{"formula": "InB3Sb4", "sg": "#160", "case": "at a pressure of 10 GPa", "xc": "DFT-r2SCAN", "volume [Å³ per atom]": 19.2}
{"formula": "TlRbS2", "sg": "#187", "xc": "PBEsol+D3(BJ)", "volume [Å³ per atom]": 28.7}
{"formula": "Sb2Se2Te", "sg": "R-3m", "case": "-2% uniaxial strain along [11-20]", "xc": "DFT (LDA)", "remark": "without LO-TO splitting", "highest zone-center phonon frequency [cm⁻¹]": 194}
{"formula": "AlFeRh2", "sg": "#123", "xc": "DFT-r2SCAN", "lowest optical phonon at the zone centre (negative if imaginary) [cm⁻¹]": 141.8}
{"formula": "Ni3Ir2Co4", "sg": "#12", "xc": "DFT (LDA)", "calculated band gap [eV]": 0.00}
{"formula": "β-GaCo", "case": "+2% strain along [001], no Poisson relaxation", "xc": "DFT-r2SCAN", "remark": "doubtful: the average over energy may be far from the value at the Fermi level itself, and can even change the other way", "density of states within about 0.2 eV of the Fermi level [states/eV per atom]": 0.618, "mean Fermi velocity [10⁵ m/s]": 2.656}
{"formula": "AlGaIn2Se4", "sg": "#5", "xc": "evGW0@r²SCAN", "calculated band gap [eV]": 2.15}
{"formula": "BP", "sg": "Fm-3m", "xc": "optB88-vdW", "density of states within about 0.2 eV of the Fermi level [states/eV per atom]": 0.383, "mean Fermi velocity [10⁵ m/s]": 11.05}
{"formula": "Mg4Pt2GaSi", "sg": "P-6m2", "xc": "DFT-PBEsol", "elastic constant C33 [GPa]": 166.8, "elastic constant C44 [GPa]": 57.02, "Poisson's ratio (Hill average)": 0.237, "longitudinal speed of sound in a polycrystal [km/s]": 5.168, "transverse speed of sound in a polycrystal [km/s]": 3.036, "elastic Debye temperature [K]": 388.5}
{"formula": "Na2InSbI6", "sg": "R3", "xc": "rev-vdW-DF2", "remark": "doubtful: it includes the strain energy of another functional's geometry", "formation energy [eV per atom]": -0.99}
{"formula": "TiZrSi2O8", "sg": "#71", "xc": "evGW0@r²SCAN", "calculated smallest direct gap [eV]": 3.522}
{"formula": "MgBaSF2", "sg": "#99", "xc": "DFT-PBEsol", "calculated band gap [eV]": 3.13}
{"formula": "GaRh2BaAs", "sg": "#107", "case": "(100) biaxial strain, ε = +0.5%", "xc": "SevenNet-0 (machine-learned potential)", "energy relative to the unstrained cell [meV/atom]": 0.240, "mean in-plane stress, positive in tension [GPa]": 0.355}
{"formula": "PbRbSbBr6", "sg": "#149", "xc": "revTPSS", "remark": "doubtful", "hole mass (harmonic mean over directions) [m_e]": 4.318}
{"formula": "Sc2SbSe", "sg": "P4/mmm", "xc": "SCAN", "volume [Å³ per atom]": 22.8}
{"formula": "LuCsSTe", "sg": "#160", "xc": "DFT-PBEsol", "elastic Debye temperature [K]": 203.8}
{"formula": "ScSbS2", "sg": "#1", "case": "constrained to the ScBiS2 lattice", "xc": "r²SCANh", "calculated band gap [eV]": 1.52}
{"formula": "B2 ruthenium monosilicide", "case": "-3.6% strain along [111], no Poisson relaxation", "xc": "MS2", "density of states within about 0.2 eV of the Fermi level [states/eV per atom]": 0.101}
{"formula": "CaSiTeO6", "sg": "P-6c2", "case": "+4.5% uniaxial strain along [0001]", "xc": "AM05", "energy relative to the unstrained cell [meV/atom]": 9.789, "uniaxial stress, positive in tension [GPa]": 6.016}
{"formula": "AsSeCl", "sg": "#156", "xc": "rVV10", "remark": "without LO-TO splitting", "highest zone-center phonon frequency [cm⁻¹]": 259}
{"formula": "Ag2N2C2SO", "sg": "#6", "xc": "DFT (LDA)", "volume [Å³ per atom]": 15.6}
{"formula": "CaLiSeCl", "sg": "#160", "xc": "rSCAN", "remark": "doubtful: it includes the strain energy of another functional's geometry", "formation energy [eV per atom]": -1.92}
{"formula": "Ga3AlIn2N6", "sg": "#1", "xc": "MACE-MPA-0 (machine-learned potential)", "remark": "without LO-TO splitting", "highest zone-center phonon frequency [cm⁻¹]": 675}
{"formula": "ZnSr2BaSi2O8", "sg": "#164", "xc": "PBEsol+U+SOC", "remark": "doubtful", "hole mass (harmonic mean over directions) [m_e]": 2.886}
{"formula": "RbAg2AuS2", "sg": "C2/m", "xc": "DFT-HSE06", "volume [Å³ per atom]": 31.1}
{"formula": "ZnMgPtSb", "sg": "F-43m", "xc": "DFT-PBEsol", "formation energy [eV per atom]": -0.20}
{"formula": "Al3PtHf3Si2", "sg": "#189", "xc": "HISS", "calculated band gap [eV]": 0.00}
{"formula": "Ta3HfCN3", "sg": "#38", "xc": "DFT-PBEsol", "volume [Å³ per atom]": 10.9}
{"formula": "Mg4K2Cs2SbAs3", "sg": "#107", "case": "(001)-plane biaxial strain: +1.5%, cell clamped out of plane", "xc": "mBJ", "calculated band gap [eV]": 2.10}
{"formula": "Bi3AlGa3N", "sg": "#25", "xc": "DFT (LDA)", "remark": "doubtful: it includes the strain energy of another functional's geometry", "formation energy [eV per atom]": -0.05}
{"formula": "TaCs2SI5", "sg": "#107", "xc": "MACE-MPA-0 (machine-learned potential)", "formation energy [eV per atom]": -1.16}
{"formula": "Al2GaIn2As5", "sg": "#119", "xc": "PET-MAD-S 1.6 (machine-learned potential)", "elastic constant C44 [GPa]": 43.93, "Poisson's ratio (Hill average)": 0.271, "Vickers hardness (empirical estimate) [GPa]": 5.058, "longitudinal speed of sound in a polycrystal [km/s]": 4.693, "transverse speed of sound in a polycrystal [km/s]": 2.632, "elastic Debye temperature [K]": 298.2}